First-principles data

With GGA-PBEsol, we obtain for hexagonal Pd2Ge (+4.5% biaxial strain in the (10-10) plane) a volume per atom of 15 A^3/atom.